Calculated properties

Compound, System, Functional, Remark, Result
single gas-phase pair of neutral Si atoms, "collision treated classically, repulsive wall only, lowest state found, as a function of relative translational energy", scalar-relativistic PBE0, not checked against measurements, momentum-transfer cross section (at 100 eV) 2.73 Å²; momentum-transfer cross section (at 300 eV) 1.46 Å²; momentum-transfer cross section (at 1000 eV) 0.676 Å²; momentum-transfer cross section (at 3000 eV) 0.268 Å²
an adlayer of CN on Si-terminated tetragonal WSi2(112), 1.24 nm² cell, optB88-vdW//rev-vdW-DF2, "not checked against measurements; the surface itself rearranges; at best metastable in rev-vdW-DF2; may be far too high, as forms that rebuild the surface were set aside", "mean formation energy per adsorbate (14.5 per nm², against CH4(g), NH3(g) and H2(g)) 2.75 eV"
bare Mo(110), "MoCl5 adsorbed on a full inhibitor layer of methanethiol (bound by MeSH → CH3S* + ½ H2; 7.8 per nm²), less one molecule per cell,, 1.54 nm² cell, gas at 10 Pa", transition-state theory on r2SCAN+rVV10, "not checked against measurements; each molecule is taken to wait as the bound ion; the adsorbed precursor is ionized, so this holds only at about one per cell; with estimated vibrations", "log10 of the equilibrium fractional coverage by the intact molecule, ignoring reactions (400 °C) 0.0"
gas-phase reaction SnCl3Br → SnCl3 + Br, -, CCSD(T)//PBE0-D3(BJ), -, bond dissociation enthalpy at 298 K 297.4 kJ/mol